At the WC level, luzonite-type In0.25Ga0.75P (remark: doubtful: it includes the strain energy of another functional's geometry) shows an energy of mixing from InP and GaP in the F-43m structure of 20.94 meV/atom.